Calculated properties

| Formula | Case | Method | Remark | net growth per cycle (GPC) of Mo at 200 °C [atoms/nm²] | net growth per cycle (GPC) of Mo at 300 °C [atoms/nm²] | net growth per cycle (GPC) of Mo at 400 °C [atoms/nm²] |
|---|---|---|---|---|---|---|
| thermal ALD of molybdenum films on Mo(110) from MoO2F2, with B2H6 as the second reactant | doses: 10 Pa for 2 s then 100 Pa for 10 s, with 5 s purges | a mean-field microkinetic model on RPBE//rev-vdW-DF2 (worse than guessing on published processes) | this model missed its lab check; saturation is unsure, as dense layers rebuild the surface; no growth of Mo, with solid B favoured; that may be false, as this functional puts deposition too far uphill | 0.00 | 0.00 | 0.00 |